According to PBE0-D3(BJ) on r2SCAN+rVV10 geometries, the reaction Si-C + H2 → Si-H + H-C of one molecule with one Si-C bond in amorphous organosilicate dielectric (SiCOH) with a CH2 bridge fraction of 0.25 (model composition Si32C16O48H32) (attack on Si bonded to 2 O and 2 C, cleaving one typical 1.86 Å bond to C that carries 2 H and 2 Si, at 107°, 110° and 115° to that bond) (remark: the glass is a bond-switching model) has a calculated E_LUMO − E_HOMO at Γ for the starting cell without the molecule of 7.13 eV, a calculated cell bandgap at the Γ point with the molecule adjacent, prior to reaction of 7.20 eV, a calculated Eg (Γ point, TS) of 6.14 eV and a calculated cell bandgap at the Γ point after the reaction of 7.18 eV. At the RPA@r2SCAN on r2SCAN+rVV10 geometries level, the noncentrosymmetric orthorhombic Pca2₁ polymorph of HfO2 ((001) orientation, +3% biaxial strain, uniform P reversal, polar ↔ spacer layer exchange) (remark: not checked against measurements) shows an energy barrier for polarization reversal of 54.5 meV per formula unit. At the hybrid DFT (HSE06) level, Te_Ga defect in a free-standing GaTe monolayer (remark: such values missed their lab check) shows a (0/+) level relative to the valence band maximum of 0.42 eV, a donor ionization energy (0/+) of 1.76 eV, a position of the +1/0 defect transition level relative to E_vac of -5.31 eV, an acceptor ionization energy (-/0) of 1.08 eV, a (-/0) level's depth below the conduction band minimum of 1.09 eV and a position of the 0/-1 defect transition level relative to E_vac of -4.65 eV. At the HSE06 on r2SCAN geometries level, an O atom (of a hydroxyl; neighbours Ga at 1.96 Å (which has 4 O), In at 2.23 Å (5 O), Zn at 2.25 Å (4 O); H at 0.969 Å; 0.97 Å from the defect) at interstitial H (charge -1; as a hydroxyl; nearest metals Ga at 2.4 Å, Zn at 2.6 Å, In at 2.6 Å, Ga at 3.0 Å and Ga at 3.1 Å) in InGaZnO4 (amorphous, low density, 4.75 g/cm³) (remark: such values missed their lab check; a learned potential made the glass; metals trap two of the electrons, and in HSE06 such forms are almost never as stable as charge +1; includes a lasting rearrangement of the glass) shows an oxygen-17 quadrupolar coupling C_Q of -7.01 MHz and a ηQ of 0.61. According to HSE06-D3(BJ)//r2SCAN+rVV10, the reaction O-SiH2I* + H2O + H2O → O-SiH2(OH)* + HI + H2O (co-reactant's ligand exchange; following O-H* + SiH2I2 → O-SiH2I* + HI; the grafted Si is bonded to one O of the surface) on OH-terminated α-cristobalite SiO2(101), 4.9 single SiOH/nm² (1.63 nm² surface cell) (remark: not checked against measurements) has an energy of co-adsorbing both molecules ahead of reaction (negative when bound) of -1.27 eV, a net reaction energy including product desorption, from separated reactants to separated products of 0.08 eV, a reaction energy ΔE, separated reactants → separated products, at the most favorable site found of -0.31 eV, a reaction energy to the adsorbed product state, referenced to the separated reactants, before desorption of -1.05 eV and an E(both gaseous products desorbed) − E(both adsorbed) of 1.13 eV. At the hybrid DFT (HSE06) level, the tin interstitial (Sn_i) in zinc oxide (lowest-energy state along the hop path) (remark: a rival form or path lies close; not checked against measurements) shows a lowest of the three principal elastic dipole components, charge +2, Fermi level pinned to the VBM (positive = lattice dilation) of 23.2 eV, an intermediate principal value of the elastic dipole tensor (positive = expansive) for charge state +2, Fermi level at the VBM of 25.1 eV and a largest eigenvalue of the defect force-dipole tensor at charge +2, with the Fermi level at the valence band edge (positive when the defect expands the lattice) of 29.1 eV. According to r2SCAN with semicore states, an O atom (bonded to 2 In and 1 Ga at 1.85 to 2.26 Å) in amorphous indium gallium zinc oxide with an atomic ratio of In:Ga:Zn = 1:2:1 (defect-free, melt-quenched sample 2) (remark: such values missed their lab check; a learned potential made the glass) has an oxygen-17 quadrupolar coupling C_Q of 3.57 MHz. According to harmonic transition-state theory on r2SCAN+rVV10//rev-vdW-DF2, SiF3N(CH3)2_ad → SiF2N(CH3)2_ad + F_ad on PtSi (011) (Si-terminated, axes b < a < c) (remark: the same calculation in rev-vdW-DF2 missed its lab check on barriers) has a log10 of the forward rate constant in s⁻¹ at 200 °C of 7.6, a log10 of the forward rate constant in s⁻¹ at 300 °C of 8.4, a log10 of the forward rate constant in s⁻¹ at 400 °C of 9.0, a log10 of the backward rate constant in site⁻¹ s⁻¹ at 300 °C and unit coverages of -2.3 and a log10 of the reaction probability per gas-surface collision at 300 °C of -1.0. At the scalar-relativistic ωB97M-V level, an isolated pair of neutral Zr and Tc atoms (lowest electronic state found, classical scattering by the repulsive part of the potential, by centre-of-mass energy) (remark: not checked against measurements) shows a momentum transfer cross-section σmt at a collision energy of 100 eV of 4.38 Å², a momentum transfer cross-section σmt at a collision energy of 300 eV of 2.97 Å², a momentum transfer cross-section σmt at a collision energy of 1000 eV of 1.72 Å² and a momentum transfer cross-section σmt at a collision energy of 3000 eV of 0.903 Å². At the hybrid DFT (HSE06) level, the carbon interstitial (C_i) in calcium fluoride [No. 225] (remark: the guest may have taken a host atom's site) shows a nearest-neighbour C–F distance, charge state +4 of 1.29 Å. According to rev-vdW-DF2, an adlayer of atomic Si on Si-terminated MnP-type RhSi(011) (axes b < a < c) (surface cell area 1.58 nm²) has an electron work function at a surface coverage of 16.4 nm⁻² of 4.83 eV, a layer-averaged Bader charge of the adsorbates at a surface density of 16.4 nm⁻² of 0.10 e, an electron work function at a surface coverage of 17.7 nm⁻² of 4.78 eV and a layer-averaged Bader charge of the adsorbates at a surface density of 17.7 nm⁻² of 0.09 e. According to r2SCAN+rVV10, C2H6 adsorbed at the bare (0001) face of α-Al2O3 (molecular adsorption, coverage 0.73 nm⁻²) has a distortion energy of the surface on adsorption of 0.11 eV, a molecular deformation energy on adsorption of 0.05 eV, an interaction energy of the deformed adsorbate and surface of -0.68 eV and a nonlocal dispersion contribution to the adsorption energy of -0.18 eV. At the r2SCAN-D4/SMD//B3LYP-D4 level, the aqueous cleavage of the Si-O bond of Si(OH)2-O in the ring Si(OH)2O(SiH2O)4 (a cluster model of SiO2) by water (in neat water with 3 additional explicit waters, associative route) (remark: this method missed its lab check) shows a complexation free energy at 25 °C (reactant complex minus separated reactants) of 1.5 kJ/mol, a Gibbs free energy of the first transition state (Si-O bond formation) relative to the separated reactants at 25 °C of 48.3 kJ/mol, a free energy of intermediate 1 (adduct) at 25 °C with respect to the separated reactants of 44.7 kJ/mol, a G_rel of intermediate 2 (adduct, 25 °C, reference: reactants at infinite separation) of 69.3 kJ/mol, a Gibbs energy of the third reaction intermediate (adduct) minus the summed Gibbs energies of the individual reactants at 25 °C of 67.7 kJ/mol and a ΔG of the product complex vs. separated reactants (25 °C) of 15.1 kJ/mol. According to HSE06 ΔSCF on r2SCAN geometries, an In atom (with a share of the trapped electrons; neighbours O at 2.08, 2.09, 2.14 and 2.14 Å; H at 1.98 Å; nearest metal Zn at 3.11 Å; 1.98 Å from the defect) at an O vacancy holding one H (charge -1; as H on metal; the missing O was bonded to 3 In and 1 Zn; nearest metals In at 1.7 Å, In at 2.1 Å, In at 2.5 Å, In at 2.7 Å and Zn at 3.7 Å) in amorphous indium gallium zinc oxide with an atomic ratio of In:Ga:Zn = 3:1:2 (remark: not checked against measurements; a learned potential made the glass; it may ionize in a larger cell; metals trap two of the electrons, and in HSE06 such forms are almost never as stable as charge +1; without the cell's charged background, about 0.2 eV higher per unit of positive charge) has an In 3d chemical shift in binding energy, referenced to the average of all In sites in the defect-free film of -0.46 eV. At the B2GP-PLYP-D3(BJ)//ωB97X-D3(BJ) level, the gas-phase bond fission of CFBrI2 yielding CFI2 + Br (remark: not checked against measurements) shows a 0 K bond dissociation energy of 2.43 eV. According to RPBE//rev-vdW-DF2, Ta(CH3O)2(ads) on Al3Ta(110) with Al termination (remark: the same calculation in rev-vdW-DF2 missed its lab check) has a reaction energy to form it from solid tantalum and gaseous CH4, H2O and H2 of 1.53 eV. At the r2SCAN with HSE06 band edges level, a nickel substitutional on boron (Ni_B) in c-boron nitride (using elemental reference phases for the atomic chemical potentials) (remark: not converged with the cell's size; not checked against measurements) shows a ΔHf (EF = E_VBM + Eg/2) of 6.89 eV and a preferred defect charge q with the electron chemical potential at mid-gap of 0.00 e. At the r2SCAN-D4//ωB97X-D3(BJ) level, the gas-phase dissociative electron attachment e⁻ + SiMe(NC4H8) → Si(NC4H8)⁻ + CH3 (ligand: pyrrolidino) (remark: not checked against measurements; a ground state's spin is unsure) shows an Eth (thermochemical, 0 K) of 2.50 eV. At the DD-r2SCAN level, a selenium substitutional on oxygen (Se_O) in bixbyite indium oxide (lowest formation energy configuration for each q) (remark: not checked against measurements) shows a relaxation volume in charge state 0 of 17.6 Å^3, a lower bound over defect orientations of the formation energy change per unit tensile biaxial strain in the (001) plane, defect charge 0 of -235 meV/%, an upper bound over defect orientations of the formation energy change per unit tensile biaxial strain in the (001) plane, defect charge 0 of -152 meV/%, a dE_f/dε for uniaxial stress ∥ [110] (ε > 0 in tension, q = 0, min. over orientations) of -140 meV/% and a maximum ∂E_form/∂ε over orientations, uniaxial tension along [110] with lateral relaxation, charge state 0 of -11 meV/%. According to r2SCAN+rVV10, bis(ethylcyclopentadienyl)ruthenium adsorbed on a full inhibitor layer of thiophene (bound by thiophene → C4H3S* + ½ H2; 3.9 per nm²) on bare TiN(100) surface (1.78 nm² supercell) (remark: not checked against measurements) has a molecular ΔE_ads (negative for binding) of -0.88 eV. At the ωB97M(2)//PBE0-D3(BJ) level, the gas-phase reaction Mg(NEt2)2 + NH3 → Mg(NH2)(NEt2) + HNEt2 (remark: not checked against measurements) shows a 298 K reaction enthalpy of 3.7 kJ/mol. At the ωB97X-D3(BJ) level, the transition state for the protolysis reaction Rh(CH2CHCH2)3 + (CH3)2NNH2 → Rh(CH3N(CH3)NH)(CH2CHCH2)2 + CH3CHCH2 in the gas phase (singlet pathway) shows a bond-breaking Rh···C distance of 2.30 Å, a Mayer bond index of the breaking Rh···C bond of 0.72, a bond-breaking H···N distance of 1.40 Å, a Mayer bond index of the breaking H···N bond of 0.32, an incipient Rh–N bond distance of 2.10 Å and a MBO of the forming Rh–N bond of 0.54. According to scalar-relativistic r2SCAN, an isolated pair of neutral Zn and In atoms (lowest electronic state found, spin-unrestricted) has a net number of unpaired electrons at 2.2 Å of 1, a net number of unpaired electrons at 2.4 Å of 1 and a net number of unpaired electrons at 2.6 Å of 1. According to B2GP-PLYP-D3(BJ)//ωB97X-D3(BJ), the gas-phase dissociative electron attachment e⁻ + SnCl3(NEtMe) → SnCl2(NEtMe) + Cl⁻ (remark: not checked against measurements) has an Eth (thermochemical, 0 K) of -0.29 eV. According to RPBE//r2SCAN+rVV10, the reaction H* + H* → H2(g) (recombinative desorption) at neighbouring atoms of two dimers in one row (Ge-H and Ge-H) on otherwise bare Si0.75Ge0.25(001)-2×1 surface, biaxially strained by −1.0% to match the in-plane lattice of Si (2.36 nm² surface cell) (remark: not checked against measurements; one random arrangement of the alloy) has an E_rxn to fully separated products of 0.50 eV, a reaction energy to the adsorbed products, before desorption of 0.53 eV and an E_des of the gaseous product of -0.04 eV. According to ωB97M-V//r2SCAN+rVV10, the reaction MgCl2(NH3)2* + 2 H* (on O) → Mg vacancy holding 2 H + MgCl2(NH3)2(g) at a top Mg atom (originally bonded to 5 O) on bare MgO(100) surface (1.41 nm² surface cell) (remark: not checked against measurements; a state may be metastable) has an energy to desorb the etch product of 2.47 eV. According to DFT (r2SCAN), oxygen at a coherent Σ3 (111)[1-10] twin boundary in face-centered cubic copper (interstitial site, solute coverage 1.51 atoms/nm²) has a closest O-Cu approach of 1.96 Å, a Bader charge on the oxygen solute of -1.17 e and an increase in normal expansion over the pure, solute-free grain boundary of 0.09 Å. At the scalar-relativistic ωB97M-V level, an isolated pair of neutral Rb and W atoms (lowest electronic state found, classical scattering by the repulsive part of the potential, by centre-of-mass energy) (remark: not checked against measurements) shows a momentum transfer cross-section σmt at a collision energy of 100 eV of 5.13 Å², a momentum transfer cross-section σmt at a collision energy of 300 eV of 3.26 Å², a momentum transfer cross-section σmt at a collision energy of 1000 eV of 1.83 Å² and a momentum transfer cross-section σmt at a collision energy of 3000 eV of 1.01 Å². At the r2SCAN+rVV10 level, a free-standing (-111) film of 8 cation layers cut from monoclinic (P21/c) ZrO2 (bare) (remark: not checked against measurements; the k-mesh can miss a band edge) shows a bulk-referenced electron affinity (average of the two surfaces) of 3.02 eV. At the ωB97M-V//ωB97X-D3(BJ) level, the gas-phase dissociative ionization e⁻ + PH2(OMe) → PH2 + OCH3⁺ (rearranged) + 2 e⁻ (remark: not checked against measurements) shows an Eth (thermochemical, 0 K) of 10.55 eV. According to PBE0-D3(BJ), the gas-phase reaction WF6(thf) → WF6 + THF (thf: tetrahydrofuran) has a W-L bond length in the reactant (L = leaving ligand, bound through O) of 2.253 Å, a total Wiberg-Mayer bond index to the leaving ligand of 0.32, a relaxed bond force constant k_relaxed for the bond that dissociates of 82 N/m, a Σq_Bader over the atoms of the leaving ligand, reactant state of 0.14 e and a vertical electronic dissociation energy (unrelaxed fragments) of 127 kJ/mol. At the DD-PBE0 on HSE06 geometries level, In on Si's site next to interstitial Fe in diamond cubic Si [Fd-3m] (charge +1, spin 2, about Cs symmetry, nucleus: Si with 4 Si at 2.36 Å, 5.93 Å from the atom with the most spin, mean of 2 alike) (remark: the isotropic part lacks core polarization) shows an isotropic hyperfine interaction with the ²⁹Si nucleus of -3.40 MHz and an anisotropic ²⁹Si hyperfine constant b (A∥ = a + 2b) of -0.73 MHz.